DFT results

| Compound | Symmetry | Case | Theory | Lowest optical-branch frequency at the BZ center (negative for an imaginary mode) [cm-1] |
|---|---|---|---|---|
| TiCu3 | P63/mmc, no. 194 | - | MACE-MPA-0 (machine-learned potential) | 61.90 |
| BaIrSiO6 | P312, no. 149 | - | MACE-MPA-0 (machine-learned potential) | 78.28 |
| ScHfC2 | P63/mmc, no. 194 | - | MACE-MPA-0 (machine-learned potential) | 76.53 |
| Li2SnO3 | Cmmm, no. 65 | uniaxial strain ∥ [100]: -1.2% | rigid-ion Morse (force field) | 164.8 |